Computed values

Formula  Case  Theory  Remark  Result
a-In-Ga-O (cation ratio In:Ga = 1:2)  O atom (bonded to 1 In and 2 Ga; to 1 In and 3 Ga without the defect; 2.21 Å from the defect) at an O vacancy (charge +2; the missing O was bonded to 1 In and 2 Ga; nearest metals Ga at 2.1 Å, Ga at 2.2 Å, In at 2.9 Å, In at 3.3 Å and Ga at 3.4 Å)  HSE06 on r2SCAN geometries  such values missed their lab check; a learned potential made the glass  C_Q(¹⁷O) -3.73 MHz
a-Ga-Zn-O (cation ratio Ga:Zn = 1:1)  O atom (bonded to 1 Ga and 2 Zn; 2.40 Å from the defect) at an O vacancy holding two H (charge 0; as two H on metals; the missing O was bonded to 2 Ga and 1 Zn; nearest metals Ga at 1.8 Å, Ga at 1.9 Å, Zn at 2.4 Å, Zn at 2.6 Å and Ga at 3.4 Å)  LAK on r2SCAN geometries  such values missed their lab check; a learned potential made the glass; includes a lasting rearrangement of the glass  C_Q(¹⁷O) 3.13 MHz
a-In-Ga-O (cation ratio In:Ga = 2:1)  O atom (bonded to 2 In and 1 Ga; to 3 In and 1 Ga without the defect; 1.81 Å from the defect) at interstitial H (charge -1; as a hydroxyl; nearest metals In at 2.4 Å, In at 2.5 Å, In at 2.5 Å, In at 2.9 Å and Ga at 3.2 Å)  HSE06 on r2SCAN geometries  such values missed their lab check; a learned potential made the glass; it may ionize in a larger cell; metals trap two of the electrons, and in HSE06 such forms are almost never as stable as charge +1; includes a lasting rearrangement of the glass  C_Q(¹⁷O) 4.44 MHz
amorphous Ga-Zn oxide (Ga:Zn = 1:2)  O atom (bonded to 4 Zn; 2.96 Å from the defect) at interstitial H (charge -1; as H on metal; nearest metals Zn at 1.6 Å, Zn at 1.8 Å, Ga at 3.2 Å, Ga at 3.4 Å and Zn at 3.5 Å)  HSE06 on r2SCAN geometries  such values missed their lab check; a learned potential made the glass; usually not the lowest form at this charge; includes a lasting rearrangement of the glass  C_Q(¹⁷O) -1.82 MHz
a-In-Ga-O (cation ratio In:Ga = 1:1)  O atom (bonded to 2 In and 1 Ga at 1.91 to 2.13 Å), sample 5, generated by quenching, no defect introduced  r²SCAN  such values missed their lab check; a learned potential made the glass  C_Q(¹⁷O) 5.97 MHz; EFG asymmetry parameter η 0.16
amorphous InGaZnO_x (In/Ga/Zn molar ratio 2/3/1)  O atom (bonded to 1 In, 1 Ga and 2 Zn; to 1 Ga and 2 Zn without the defect; 3.22 Å from the defect) at an O vacancy holding two H (charge +2; as one H on metal and a hydroxyl; the missing O was bonded to 2 In and 1 Ga; nearest metals Ga at 1.8 Å, In at 2.1 Å, In at 2.5 Å, Ga at 2.9 Å and Zn at 3.1 Å)  HSE06 on r2SCAN geometries  such values missed their lab check; a learned potential made the glass  C_Q(¹⁷O) 2.30 MHz
amorphous In-Ga-Zn oxide (In:Ga:Zn = 3:2:1)  O atom (bonded to 3 Ga at 1.83 to 1.88 Å), defect-free, quenched sample 8  HSE06 on r2SCAN geometries  such values missed their lab check; a learned potential made the glass  C_Q(¹⁷O) 5.95 MHz
a-Ga-Zn-O (cation ratio Ga:Zn = 5:1)  O atom (bonded to 3 Ga; 3.21 Å from the defect) at an O vacancy with one H 4.0 Å away (charge +1; as H on metal; the missing O was bonded to 3 Ga; the metals nearest to the vacant site are Ga at 1.7 Å, Ga at 2.1 Å, Ga at 2.4 Å, Ga at 3.0 Å and Ga at 3.4 Å)  LAK on r2SCAN geometries  such values missed their lab check; a learned potential made the glass; includes a lasting rearrangement of the glass  C_Q(¹⁷O) 3.96 MHz
a-In-Ga-O (cation ratio In:Ga = 1:5)  O atom (bonded to 1 In and 2 Ga; 3.10 Å from the defect) at an O vacancy (charge +2; the missing O was bonded to 1 In and 2 Ga; nearest metals Ga at 1.7 Å, Ga at 2.3 Å, In at 2.5 Å, Ga at 3.0 Å and Ga at 3.2 Å)  LAK on r2SCAN geometries  such values missed their lab check; a learned potential made the glass; the sign means little, as η is near 1  C_Q(¹⁷O) 3.92 MHz
a-In-Zn-O (cation ratio In:Zn = 2:1)  O atom (bonded to 4 In; 3.97 Å from the defect) at an O vacancy holding two H (charge 0; as two H on metals; the missing O was bonded to 2 In and 2 Zn; nearest metals Zn at 2.1 Å, In at 2.3 Å, In at 2.5 Å, In at 3.0 Å and Zn at 3.3 Å)  HSE06 on r2SCAN geometries  such values missed their lab check; a learned potential made the glass; includes a lasting rearrangement of the glass  C_Q(¹⁷O) 1.96 MHz
amorphous In-Zn oxide (In:Zn = 5:1)  O atom (bonded to 4 In at 2.13 to 2.40 Å) (the lower in coupling of 2 such), defect-free, quenched sample 5  r²SCAN  such values missed their lab check; a learned potential made the glass  C_Q(¹⁷O) 2.15 MHz; EFG asymmetry parameter η 0.30
a-Ga-Zn-O (cation ratio Ga:Zn = 2:1)  O atom (bonded to 2 Ga and 1 Zn at 1.83 to 2.05 Å), sample 8, generated by quenching, no defect introduced  HSE06 on r2SCAN geometries  such values missed their lab check; a learned potential made the glass; the sign means little, as η is near 1  C_Q(¹⁷O) 4.93 MHz
amorphous InGaZnO_x (In/Ga/Zn molar ratio 3/1/1)  O atom (bonded to 3 In and 1 Zn; 3.37 Å from the defect) at an O vacancy (charge +2; the missing O was bonded to 3 In and 1 Zn; nearest metals Zn at 2.1 Å, In at 2.3 Å, In at 2.4 Å, In at 2.6 Å and Ga at 3.8 Å)  r²SCAN  such values missed their lab check; a learned potential made the glass  C_Q(¹⁷O) -2.12 MHz; EFG asymmetry parameter η 0.73
amorphous In-Ga-Zn oxide (In:Ga:Zn = 1:4:1)  O atom (bonded to 1 In and 2 Ga; 3.71 Å from the defect) at interstitial H (charge +1; as a hydroxyl; nearest metals Ga at 2.4 Å, Ga at 2.4 Å, Zn at 2.4 Å, Ga at 2.8 Å and Zn at 3.1 Å)  HSE06 on r2SCAN geometries  such values missed their lab check; a learned potential made the glass  C_Q(¹⁷O) 5.94 MHz
amorphous InGaZnO4 (cooled at 270 K/ps)  O atom (bonded to 1 Ga and 3 Zn; to 1 Ga and 2 Zn without the defect; 3.19 Å from the defect) at an O vacancy with one H 4.0 Å away (charge +1; as H on metal; the missing O was bonded to 1 In and 2 Zn; the metals nearest to the vacant site are Zn at 1.8 Å, In at 2.2 Å, Zn at 2.3 Å, In at 2.8 Å and Ga at 3.1 Å)  r²SCAN  such values missed their lab check; a learned potential made the glass; includes a lasting rearrangement of the glass  C_Q(¹⁷O) -3.79 MHz; EFG asymmetry parameter η 0.50